Computed values

[rev-vdW-DF2] the reaction CCHCHC(C)C* → CCHCHCC* + C* on Ru(10-15) (remark: this method missed its lab check): activation barrier relative to the adsorbed reactant = 1.12 eV